{"formula": "LaAuSTe", "sg": "Pbcm, #57", "case": "substitutional As impurity at the S site, substitution level 1/8", "xc": "r2SCAN+D3(BJ)", "ΔE_sub [eV]": 2.32}
{"formula": "C15 NbCr2", "sg": "Fd-3m, #227", "case": "substitutional Sb impurity at the Cr site, substitution level 1/16", "xc": "BLYP", "remark": "doubtful: it includes the strain energy of another functional's geometry", "ΔE_sub [eV]": 0.67}
{"formula": "Ag4In5", "sg": "C2/m, #12", "case": "substitutional Pb impurity at the In site (10-fold site), substitution level 1/15", "xc": "HSE06 hybrid DFT", "remark": "doubtful: it includes the strain energy of another functional's geometry", "ΔE_sub [eV]": 0.07}
{"formula": "Al6PAsSb4", "sg": "P1, #1", "case": "substitutional Sn impurity at the Al site (site 6 of 6), substitution level 1/24", "xc": "HSE06 hybrid DFT", "remark": "doubtful", "ΔE_sub [eV]": 1.74}
{"formula": "Al6PAs5", "sg": "C222, #21", "case": "substitutional Sb impurity at the As site (site 1 of 3), substitution level 1/10", "xc": "r2SCAN+rVV10", "ΔE_sub [eV]": 1.02}
{"formula": "Hf3Zr3FeBi2", "sg": "P31m", "case": "Na substituting for Zr, 1 in 9", "xc": "r2SCAN meta-GGA", "ΔE_sub [eV]": 1.17}
{"formula": "Sr2AuZn4Sn3", "sg": "C222, #21", "case": "substitutional Ag impurity at the Zn site (site 2 of 3), substitution level 1/12", "xc": "GGA-PBEsol", "ΔE_sub [eV]": -0.07}
{"formula": "Ta2Mo2CN", "sg": "P-3m1, #164", "case": "substitutional B impurity at the C site, substitution level 1/4", "xc": "HSE06 hybrid DFT", "ΔE_sub [eV]": 0.30}
{"formula": "Hf5Ti2C7", "sg": "P-1, #2", "case": "substitutional B impurity at the C site (site 2 of 4), substitution level 1/14", "xc": "MS-PBEl", "remark": "doubtful: it includes the strain energy of another functional's geometry", "ΔE_sub [eV]": 1.37}
{"formula": "Sr2ZnO3", "sg": "C2/c, #15", "case": "substitutional Ga impurity at the Zn site, substitution level 1/4", "xc": "AM05", "remark": "doubtful: it includes the strain energy of another functional's geometry", "ΔE_sub [eV]": 0.56}
{"formula": "Ca2PtSi", "sg": "R3m, #160", "case": "substitutional Ir impurity at the Pt site, substitution level 1/7", "xc": "HSE06 hybrid DFT", "ΔE_sub [eV]": 0.71}
{"formula": "Hf2ZrNbS8", "sg": "P3m1, #156", "case": "substitutional As impurity at the S site (site 1 of 8), substitution level 1/24", "xc": "PET-OMat-S (machine-learned potential)", "remark": "doubtful: it includes the strain energy of another functional's geometry", "ΔE_sub [eV]": 2.76}